First-principles data

Within r²SCAN, a (100)-oriented surface of In$_{4}$Sn [P4/nbm] (12.9 Å film) is found to have a surface energy of 0.50 J/m².
Within PBEsol, a (11$\bar{2}$0)-oriented surface of ordered CdS$_{0.8}$Se$_{0.2}$ [R$\bar{3}$m] (3.8 Å film) is found to have a computed band gap of 0.99 eV.
Within r²SCAN, a neutral missing Zn atom in Pd$_{3}$CuZn [Cmcm] (30-atom cell, from the pure elements) is found to have a formation energy of 2.52 eV.
NbV$_{4}$W$_{5}$ [P4/mmm] was studied in PBEsol, where its lowest optical phonon at the zone centre (negative if imaginary) equals 44.59 cm⁻¹.
Rb2AgCl7 [C2/m] was studied in HSE06, where its lattice constant a equals 11.54 Å, its lattice constant b equals 6.990 Å, its lattice constant c equals 9.029 Å, its density equals 2.686 g/cm³, its mean distance to the nearest neighbour equals 2.512 Å and its β of the conventional cell equals 116.6 °.
The (100) surface of Ru2CuAl3 [P4/nmm] (4.2 Å film) was studied in PBEsol, where its surface energy equals 2.12 J/m².
Pd substituting for Al in NiAs-type AlP [P63/mmc] (1 in 24) was studied in HISS, where its density of states within about 0.4 eV of the Fermi level equals 0.079 states/eV per atom.
Mn substituting for Rh in RuRhCo [P3m1] (1 in 9) was studied in HSE06 (remark: doubtful: the cells may be in different spin or electronic states, so their differences needn't come from the stated change), where its density of states within about 0.4 eV of the Fermi level equals 0.675 states/eV per atom, its spin polarisation near the Fermi level equals -6.93 % and its net spin moment of the cell equals 31.64 μB.
A thin film exposing the (001) face of Pt$_{2}$SnBi (about 15 Å thick ({10-10} on the underlying hexagonal axes), with As for the outermost Bi) was studied in PBEsol (remark: doubtful), where its density of states within about 0.2 eV of the Fermi level equals 0.523 states/eV per atom.
Within PBEsol, a neutral missing Si atom (next to 4 Ge) in Si$_{4}$CGe$_{3}$ [P$\bar{4}$m2] (64-atom cell) is found to have a density of states within about 0.4 eV of the Fermi level of 0.139 states/eV per atom.
Ge$_{3}$Te$_{4}$ [C2/m] was studied in r²SCAN, where its density of states within about 0.2 eV of the Fermi level equals 0.373 states/eV per atom.
BaBi$_{2}$As [C2/m] was studied in MACE-MPA-0 (machine-learned potential), where its transverse speed of sound in a polycrystal equals 1.138 km/s and its elastic Debye temperature equals 115.9 K.